Computed values

At the r2SCAN level, PuNi3-type ThFe3 shows an E_f of 0.1 eV/atom. According to r²SCAN, of the electrons alone, at long wavelengths, RbGaO2 (rubidium gallium oxide) [I-42d, tetragonal] has a refractive index of 1.745 and a birefringence magnitude of 0.025. According to HSE06+D3, Zn2BeH2F4 [C2, monoclinic] has a volume of 12 Å³ per atom. According to r²SCAN with independent particles and LDA's gap, where absorption reaches 1 per μm, Ba2CdH6 (barium cadmium hydride) [Fm-3m, cubic] (gap: own, wavelength: 589, thickness: 500) (remark: by direct transitions alone, 0.18 eV above the indirect gap) has a photon energy at which the absorption coefficient reaches 1 μm⁻¹ of 1.45 eV. According to r2SCAN, MgNiO3 (magnesium nickel oxide) [R-3, rhombohedral] has a net magnetization of 0.0 μ_B/atom. According to r²SCAN+rVV10, LiLaI2 (lithium lanthanum iodide) [R-3m, rhombohedral] has a net magnetization of 0.0 μ_B/atom. According to r2SCAN, CaPb2TeO6 [R-3, rhombohedral] (remark: without LO-TO splitting) has a highest Γ-point phonon frequency of 722 cm⁻¹. At the r2SCAN level, Li3RaHg2 intermetallic [P6/mmm, hexagonal] shows a principal plasma energy ratio ħω_p,mid/ħω_p,max of 0.79.